Computed values

PBEsol run on AuAl intermetallic in P4/nmm finished: electronic density of states near the Fermi level (within about 0.4 eV) = 0.266 states/eV per atom